Simulation summary

- Sr₂PdZn in R3m, rhombohedral: r2SCAN+rVV10 average QTAIM atomic volume of Sr 35.8 Å3, average QTAIM atomic volume of Pd 34.7 Å3, average QTAIM atomic volume of Zn 24.6 Å3
- Ca₃Mg₇Pt₄ in C2/m, monoclinic: r2SCAN average QTAIM atomic volume of Ca 14.7 Å3, average QTAIM atomic volume of Mg 9.0 Å3, average QTAIM atomic volume of Pt 47.9 Å3
- Ca₄Mg₃In₂ in P-3m1, trigonal: r2SCAN average QTAIM atomic volume of Ca 17.0 Å3, average QTAIM atomic volume of Mg 29.1 Å3, average QTAIM atomic volume of In 53.8 Å3
- phoenicochroite (basic lead chromate): r2SCAN average QTAIM atomic volume of Pb 22.4 Å3, average QTAIM atomic volume of Cr 7.2 Å3, average QTAIM atomic volume of O 15.6 Å3
- NiAuBi₃ in C2/m, monoclinic: r2SCAN average QTAIM atomic volume of Ni 13.7 Å3, average QTAIM atomic volume of Au 25.9 Å3, average QTAIM atomic volume of Bi 27.5 Å3
- CdI₂Cl₈ in C2/c, monoclinic: r2SCAN+rVV10 average QTAIM atomic volume of Cd 16.1 Å3, average QTAIM atomic volume of I 25.9 Å3, average QTAIM atomic volume of Cl 30.6 Å3
- TiCr₃Ga₂C₂ in P3m1, trigonal: r2SCAN average QTAIM atomic volume of Ti 9.6 Å3, average QTAIM atomic volume of Cr 9.9 Å3, average QTAIM atomic volume of Ga 18.9 Å3, average QTAIM atomic volume of C 10.8 Å3
- PtCuAl in C2/m, monoclinic: r2SCAN average QTAIM atomic volume of Pt 23.4 Å3, average QTAIM atomic volume of Cu 11.9 Å3, average QTAIM atomic volume of Al 5.4 Å3
- Na₅BrCl₄ in R-3m, rhombohedral: r2SCAN average QTAIM atomic volume of Na 9.2 Å3, average QTAIM atomic volume of Br 40.3 Å3, average QTAIM atomic volume of Cl 35.6 Å3
- C₂₆H₂₀MnN₁₀O₄S₂ in P-1, triclinic: r2SCAN+rVV10 average QTAIM atomic volume of Mn 10.2 Å3, average QTAIM atomic volume of C 9.6 Å3, average QTAIM atomic volume of O 15.9 Å3, average QTAIM atomic volume of N 16.0 Å3, average QTAIM atomic volume of H 5.3 Å3, average QTAIM atomic volume of S 32.6 Å3
- CsFe₂As₂ in I4/mmm, tetragonal: r2SCAN average QTAIM atomic volume of Cs 34.9 Å3, average QTAIM atomic volume of Fe 13.6 Å3, average QTAIM atomic volume of As 29.8 Å3
- BaPtIn in P2₁3, cubic: r2SCAN average QTAIM atomic volume of Ba 30.3 Å3, average QTAIM atomic volume of Pt 34.6 Å3, average QTAIM atomic volume of In 28.9 Å3
- Rb₃KPo₂ in P-4m2, tetragonal: r2SCAN+rVV10 average QTAIM atomic volume of Rb 33.9 Å3, average QTAIM atomic volume of K 27.2 Å3, average QTAIM atomic volume of Po 76.9 Å3
- ScNi₂Al₅ in I4/mmm, tetragonal: r2SCAN average QTAIM atomic volume of Sc 11.5 Å3, average QTAIM atomic volume of Ni 20.5 Å3, average QTAIM atomic volume of Al 12.7 Å3
- sodium triborate (NaB₃O₅) in Pna2₁, orthorhombic: r2SCAN average QTAIM atomic volume of Na 8.6 Å3, average QTAIM atomic volume of B 1.4 Å3, average QTAIM atomic volume of O 14.9 Å3
- RaReO4 in I41/a: r2SCAN average QTAIM atomic volume of Ra 27.7 Å3, average QTAIM atomic volume of Re 13.5 Å3, average QTAIM atomic volume of O 16.9 Å3
- Ti6CSb2 in I4/mmm: r2SCAN average QTAIM atomic volume of Ti 12.4 Å3, average QTAIM atomic volume of C 13.6 Å3, average QTAIM atomic volume of Sb 28.9 Å3
- La6AgAl5 in Cmmm: r2SCAN average QTAIM atomic volume of La 25.5 Å3, average QTAIM atomic volume of Ag 28.8 Å3, average QTAIM atomic volume of Al 30.8 Å3
- Y₄Al₄O₁₁ in P1, triclinic: r2SCAN average QTAIM atomic volume of Y 12.2 Å3, average QTAIM atomic volume of Al 5.1 Å3, average QTAIM atomic volume of O 12.2 Å3
- BaNi₂S₃ in P4₁2₁2, tetragonal: r2SCAN average QTAIM atomic volume of Ba 27.0 Å3, average QTAIM atomic volume of Ni 13.7 Å3, average QTAIM atomic volume of S 23.9 Å3
- CaYCuTe₂Se in Cmcm, orthorhombic: r2SCAN+rVV10 average QTAIM atomic volume of Ca 14.9 Å3, average QTAIM atomic volume of Y 15.4 Å3, average QTAIM atomic volume of Cu 15.4 Å3, average QTAIM atomic volume of Te 39.6 Å3, average QTAIM atomic volume of Se 30.6 Å3
- Co₂PdSe₄ in Fd-3m, cubic: r2SCAN average QTAIM atomic volume of Co 10.4 Å3, average QTAIM atomic volume of Pd 20.9 Å3, average QTAIM atomic volume of Se 21.4 Å3
- Ca₃Ni₄Ge₄ in I-43m, cubic: r2SCAN average QTAIM atomic volume of Ca 13.9 Å3, average QTAIM atomic volume of Ni 14.9 Å3, average QTAIM atomic volume of Ge 23.1 Å3
- K₃LuB₂₄ in Amm2, orthorhombic: r2SCAN average QTAIM atomic volume of K 16.1 Å3, average QTAIM atomic volume of Lu 14.9 Å3, average QTAIM atomic volume of B 9.6 Å3
- K4GeO4 in P21/c: r2SCAN average QTAIM atomic volume of K 20.5 Å3, average QTAIM atomic volume of Ge 8.5 Å3, average QTAIM atomic volume of O 18.8 Å3
- TeSe₃O₉ in Cc, monoclinic: r2SCAN average QTAIM atomic volume of Te 9.2 Å3, average QTAIM atomic volume of Se 14.8 Å3, average QTAIM atomic volume of O 15.4 Å3
- MoSeS in P-3m1: r2SCAN+rVV10 average QTAIM atomic volume of Mo 13.1 Å3, average QTAIM atomic volume of Se 23.9 Å3, average QTAIM atomic volume of S 21.5 Å3
- Ag₂Cu(NO₃)₄ in P-1, triclinic: r2SCAN average QTAIM atomic volume of Ag 19.0 Å3, average QTAIM atomic volume of Cu 10.5 Å3, average QTAIM atomic volume of N 5.7 Å3, average QTAIM atomic volume of O 13.5 Å3
- BaPd₂Zn₂ in I4/mmm, tetragonal: r2SCAN average QTAIM atomic volume of Ba 25.5 Å3, average QTAIM atomic volume of Pd 24.1 Å3, average QTAIM atomic volume of Zn 16.1 Å3
- Ta₂W in P-3m1, trigonal: r2SCAN average QTAIM atomic volume of Ta 16.1 Å3, average QTAIM atomic volume of W 19.5 Å3
- C₄H₁₅N₅O₅S in P-1, triclinic: r2SCAN+rVV10 average QTAIM atomic volume of C 6.7 Å3, average QTAIM atomic volume of H 3.8 Å3, average QTAIM atomic volume of O 17.4 Å3, average QTAIM atomic volume of N 14.6 Å3, average QTAIM atomic volume of S 3.5 Å3
- CaMgAsI in R-3m, rhombohedral: r2SCAN+rVV10 average QTAIM atomic volume of Ca 14.4 Å3, average QTAIM atomic volume of Mg 6.8 Å3, average QTAIM atomic volume of As 44.4 Å3, average QTAIM atomic volume of I 51.0 Å3